Calculated properties

crystal & symmetry & functional & magnetic anisotropy energy density K in PBEsol with self-consistent spin-orbit coupling [MJ/m³] & MCA energy per magnetic atom in PBEsol with self-consistent spin-orbit coupling [meV] \\
\hline
GaIrFe & Pnma & PBEsol with spin-orbit coupling, self-consistent & 3.41 & 0.861 \\
CsCr2OsO6 & P6322 & PBEsol with spin-orbit coupling, self-consistent & 7.85 & 2.694 \\